Calculated properties

Cd<sub>2</sub>SeTe [#156], (0001) biaxial strain, ε = +0.8% by PBE+D3 (remark: without LO-TO splitting) -> highest-frequency Γ mode without LO–TO splitting 175 1/cm